compound  space group  system  theory  remark  result
rock-salt InSb  Fm-3m  +1% biaxial strain in the (001) plane  SevenNet-l3i5 (machine-learned potential)  -  strain energy per atom 1.785 meV/atom; direction-averaged in-plane stress σip (positive for tension) 0.964 GPa
In5AlP2As4  Pm  -2.4% biaxial strain in the (001) plane  DFT (PBE)  -  strain energy per atom 11.99 meV/atom; direction-averaged in-plane stress σip (positive for tension) -3.045 GPa
hexagonal ZrNi6Si6  P6/mmm  uniaxially strained by +1.5% along [0001], zero transverse strain  GFN1-xTB (tight binding)  -  strain energy per atom 2.567 meV/atom; uniaxial stress (tension positive) 3.241 GPa
rhombohedral ZnTlGaO4  R3m  +1.5% isotropic strain within the (10-10) plane  PET-MAD-S 1.6+D3(BJ) (machine-learned potential)  -  strain energy per atom 3.561 meV/atom; direction-averaged in-plane stress σip (positive for tension) 3.117 GPa
orthorhombic GePb3C3Sn  Pmm2  ε_[100] = -0.75%, uniaxial  DFT (r2SCAN)  doubtful  strain energy per atom 0.512 meV/atom
rhombohedral InCrO3  R3c  -2% isotropic strain within the (11-20) plane  PET-OMat-S (machine-learned potential)  -  strain energy per atom 7.684 meV/atom; direction-averaged in-plane stress σip (positive for tension) -5.443 GPa
orthorhombic Ti2CoNiGe2  Pmn2_1  +2.4% isotropic strain within the (001) plane  PET-OMat-S (machine-learned potential)  -  strain energy per atom 10.55 meV/atom; direction-averaged in-plane stress σip (positive for tension) 4.961 GPa
rhombohedral CdHgSSe  R3m  -2% isotropic strain within the (0001) plane  SCAN  -  strain energy per atom 6.379 meV/atom; direction-averaged in-plane stress σip (positive for tension) -1.983 GPa
Rh2Ni3Al10  P4/mmm  +3% biaxial strain in the (001) plane  PET-OMat-S (machine-learned potential)  -  strain energy per atom 17.05 meV/atom; direction-averaged in-plane stress σip (positive for tension) 5.559 GPa
TaW2MoP4  Pmm2  +3% uniaxial strain along [100], other dimensions held  SevenNet-0 (machine-learned potential)  -  strain energy per atom 9.555 meV/atom; uniaxial stress (tension positive) 6.612 GPa
tetragonal CuAlSiSe4  I-4  -1.5% isotropic strain within the (001) plane  DFT (PBE)  -  strain energy per atom 2.085 meV/atom; direction-averaged in-plane stress σip (positive for tension) -1.007 GPa
tetragonal Tl2CrMnCl6  P4/mmm  ε_[100] = -3%, uniaxial  PET-OMat-S (machine-learned potential)  -  strain energy per atom 3.342 meV/atom; uniaxial stress (tension positive) -1.473 GPa
cubic Y3ScCu4  Im-3m  -3% isotropic strain within the (001) plane  DFT (PBE)  doubtful  strain energy per atom 13.47 meV/atom
monoclinic Pb7SSe3Te3  Cm  strained +3% in shear between [100] and [010]  PET-OMAD-S (machine-learned potential)  doubtful: the cells may differ in a second way, such as a distortion that only some of them made, so their differences needn't come from the stated change  strain energy per atom -0.282 meV/atom; stress in shear 0.258 GPa
rhombohedral cadmium metastannate  -  ε_[0001] = +2.4%, uniaxial  DFT (PBEsol)  -  strain energy per atom 2.753 meV/atom; uniaxial stress (tension positive) 3.059 GPa
anatase-type ZrO2  I41/amd  +1% uniaxial strain along [001]  DFT (PBEsol)  -  strain energy per atom 0.485 meV/atom; uniaxial stress (tension positive) 1.250 GPa
δ3-molybdenum mononitride  -  uniaxially strained by +2.25% along [0001], zero transverse strain  PET-MAD-S 1.6 (machine-learned potential)  -  strain energy per atom 8.276 meV/atom; uniaxial stress (tension positive) 11.82 GPa
trigonal GaAl2As3  P3m1  +1.5% biaxial strain parallel to (0001), zero out-of-plane strain  revPBE+D3(BJ)  -  strain energy per atom 5.505 meV/atom; direction-averaged in-plane stress σip (positive for tension) 2.612 GPa
tetragonal Cd2SSe  P4/mmm  +1% isotropic strain within the (001) plane  PET-MAD-S 1.6 (machine-learned potential)  -  strain energy per atom 1.701 meV/atom; direction-averaged in-plane stress σip (positive for tension) 1.234 GPa
Mo2GaC MAX phase  P6_3/mmc  +1.5% biaxial strain parallel to (0001), zero out-of-plane strain  PET-OMat-S (machine-learned potential)  -  strain energy per atom 6.820 meV/atom; direction-averaged in-plane stress σip (positive for tension) 5.292 GPa
orthorhombic HfZr2TiO8  C222  +2.4% isotropic strain within the (001) plane  SevenNet-0 (machine-learned potential)  -  strain energy per atom 8.718 meV/atom; direction-averaged in-plane stress σip (positive for tension) 4.200 GPa
Ta2WMo3C6  Cm  +1.5% uniaxial strain along [001]  PET-OMat-S (machine-learned potential)  -  strain energy per atom 2.698 meV/atom; uniaxial stress (tension positive) 4.023 GPa
trigonal CdZnSSe  P3m1  +1.2% isotropic strain within the (0001) plane  Stillinger-Weber (force field)  -  strain energy per atom 2.915 meV/atom; direction-averaged in-plane stress σip (positive for tension) 1.631 GPa
Mg2SnGeO6  R3  +2% uniaxial strain along [11-20]  rigid-ion Morse (force field)  -  strain energy per atom 3.411 meV/atom; uniaxial stress (tension positive) 5.085 GPa